{"compound": "HfRu2Ga", "space_group": "P4/mmm", "method": "PBEsol", "elastic modulus C13 [GPa]": 163.1, "elastic modulus C33 [GPa]": 337.4, "elastic modulus C44 [GPa]": 99.58, "direction-averaged Drude plasma frequency [eV]": 5.121, "ħω_p,ab [eV]": 4.613, "ħω_p,c [eV]": 6.010}
{"compound": "TiSi2C3", "space_group": "P63mc", "method": "PBEsol", "elastic modulus C13 [GPa]": 90.83, "elastic modulus C33 [GPa]": 419.3, "elastic modulus C44 [GPa]": 33.35, "Poisson's ratio (Voigt–Reuss–Hill average)": 0.319, "aggregate compressional wave velocity V_P [km s⁻¹]": 9.437, "aggregate shear-wave velocity V_S [km s⁻¹]": 4.868}
{"compound": "PtZn3", "space_group": "P-6m2", "method": "optB88-vdW", "elastic modulus C13 [GPa]": 83.88, "elastic modulus C33 [GPa]": 169.8, "elastic modulus C44 [GPa]": 29.35, "Poisson's ratio (Voigt–Reuss–Hill average)": 0.370, "aggregate compressional wave velocity V_P [km s⁻¹]": 3.629, "aggregate shear-wave velocity V_S [km s⁻¹]": 1.649}
{"compound": "BeZn3S4", "space_group": "P-4m2", "method": "PBEsol", "elastic modulus C13 [GPa]": 66.55, "elastic modulus C33 [GPa]": 120.0, "elastic modulus C44 [GPa]": 53.23, "Poisson's ratio (Voigt–Reuss–Hill average)": 0.294, "aggregate compressional wave velocity V_P [km s⁻¹]": 5.931, "aggregate shear-wave velocity V_S [km s⁻¹]": 3.206}
{"compound": "CeTaSbO", "space_group": "P4/nmm", "method": "PBEsol", "elastic modulus C13 [GPa]": 72.04, "elastic modulus C33 [GPa]": 121.4, "elastic modulus C44 [GPa]": 79.91, "max. atomic spin moment m_s [μ_B]": 0.570, "Poisson's ratio (Voigt–Reuss–Hill average)": 0.273, "aggregate compressional wave velocity V_P [km s⁻¹]": 4.294}
{"compound": "LaCuGe2", "space_group": "R-3m", "method": "PBEsol", "elastic modulus C13 [GPa]": 64.46, "elastic modulus C33 [GPa]": 130.8, "elastic modulus C44 [GPa]": 51.20, "ρ_0λ averaged over transport directions [10⁻¹⁶ Ω m²]": 32.70, "bulk resistivity × MFP, basal plane [10⁻¹⁶ Ω m²]": 28.11, "product of resistivity and electron mean free path along the c direction [10⁻¹⁶ Ω m²]": 48.55}
{"compound": "Ba3Zn3AsP2H3", "space_group": "R3", "method": "PBEsol", "elastic modulus C13 [GPa]": 31.09, "elastic modulus C33 [GPa]": 72.89, "elastic modulus C44 [GPa]": 44.94, "Poisson's ratio (Voigt–Reuss–Hill average)": 0.213, "aggregate compressional wave velocity V_P [km s⁻¹]": 4.472, "aggregate shear-wave velocity V_S [km s⁻¹]": 2.699}
{"compound": "Cd2SnSiN4", "space_group": "I-4", "method": "r2SCAN", "elastic modulus C13 [GPa]": 134.4, "elastic modulus C33 [GPa]": 190.5, "elastic modulus C44 [GPa]": 99.64, "Poisson's ratio (Voigt–Reuss–Hill average)": 0.312, "aggregate compressional wave velocity V_P [km s⁻¹]": 6.179, "aggregate shear-wave velocity V_S [km s⁻¹]": 3.231}
{"compound": "ZrIr2Ni", "space_group": "P4/mmm", "method": "HSE06", "elastic modulus C13 [GPa]": 196.3, "elastic modulus C33 [GPa]": 389.3, "elastic modulus C44 [GPa]": 164.9, "Poisson's ratio (Voigt–Reuss–Hill average)": 0.271, "aggregate compressional wave velocity V_P [km s⁻¹]": 5.391, "aggregate shear-wave velocity V_S [km s⁻¹]": 3.019}
{"compound": "LaPtSi2", "space_group": "R-3m", "method": "PBEsol", "elastic modulus C13 [GPa]": 74.57, "elastic modulus C33 [GPa]": 152.4, "elastic modulus C44 [GPa]": 75.72, "direction-averaged Drude plasma frequency [eV]": 4.219, "ħω_p,ab [eV]": 4.247, "ħω_p,c [eV]": 4.163}
{"compound": "RbMgP", "space_group": "P4/nmm", "method": "PBEsol", "elastic modulus C13 [GPa]": 15.94, "elastic modulus C33 [GPa]": 35.98, "elastic modulus C44 [GPa]": 13.78, "Poisson's ratio (Voigt–Reuss–Hill average)": 0.217, "aggregate compressional wave velocity V_P [km s⁻¹]": 4.267, "aggregate shear-wave velocity V_S [km s⁻¹]": 2.564}
{"compound": "BaCa2Bi2", "space_group": "P-3m1", "method": "PBEsol", "elastic modulus C13 [GPa]": 20.44, "elastic modulus C33 [GPa]": 37.69, "elastic modulus C44 [GPa]": 22.93, "Poisson's ratio (Voigt–Reuss–Hill average)": 0.265, "aggregate compressional wave velocity V_P [km s⁻¹]": 3.080, "aggregate shear-wave velocity V_S [km s⁻¹]": 1.742}